{"compound": "Cu", "space_group": "Fm-3m", "system": "cleavage along a (111) plane doped with Bi at Cu sites, 1 Bi per primitive in-plane unit cell (planar density 18.09 × 10¹⁴ cm⁻²), electrically neutral cell, fracture plane between layers originally 2.06 Å apart", "method": "r²SCAN", "remark": "the guests by themselves already part the crystal", "tensile stress across the cleavage plane when rigidly opened by 0.25 Å [GPa]": 4.22, "tensile stress across the cleavage plane when rigidly opened by 0.45 Å [GPa]": 5.19, "tensile stress across the cleavage plane when rigidly opened by 0.58 Å [GPa]": 5.35, "tensile stress across the cleavage plane when rigidly opened by 0.65 Å [GPa]": 5.30, "tensile stress across the cleavage plane when rigidly opened by 0.9 Å [GPa]": 4.77, "tensile stress across the cleavage plane when rigidly opened by 1.4 Å [GPa]": 3.52}
{"compound": "α-quartz SiO2", "system": "B in an interstitial position, total magnetic moment 1 μB for q = 0 and 0 μB for q = -1, metastable configuration at q = -1", "method": "HISS", "remark": "one charge is never the lowest (negative U); a lower electronic state was found; such values missed their lab check", "lattice relaxation energy in charge state 0, starting from the relaxed structure of charge state -1 [eV]": 2.70, "lattice relaxation energy in charge state -1, starting from the relaxed structure of charge state 0 [eV]": 2.30}